Simulation summary

Task: estimate the r2SCAN+rVV10 result for C₂H₅IN₆PbS (P2₁/c).
Answer: calculated spin-orbit-corrected direct band-gap energy 2.96 eV

Q: What does DFT-r2SCAN give for LiPbLuSe3 (C2/m)?
A: The calculated spin-orbit-corrected direct band-gap energy is 1.57 eV.

Task: estimate the DFT-r2SCAN result for ReAc₂O₅ (I4/m).
Answer: calculated spin-orbit-corrected direct band-gap energy 1.20 eV

Q: What does r2SCAN+rVV10 give for CaTlNaBr₄ (Imma)?
A: The calculated spin-orbit-corrected direct band-gap energy is 3.99 eV.

Q: What does DFT-r2SCAN give for Pb₁₃O₁₀Br₆ (C2/c)?
A: The calculated spin-orbit-corrected direct band-gap energy is 2.34 eV.

Task: estimate the DFT-r2SCAN result for Ag3Bi7S12 (C2/m).
Answer: calculated spin-orbit-corrected direct band-gap energy 0.33 eV

Task: estimate the DFT-r2SCAN result for Ca₃NaSbO₆ (R3̄c).
Answer: calculated spin-orbit-corrected direct band-gap energy 4.37 eV

Q: What does r2SCAN+rVV10 give for C₂₄H₁₆Au₂N₈Pt (P1̄)?
A: The calculated spin-orbit-corrected direct band-gap energy is 1.79 eV.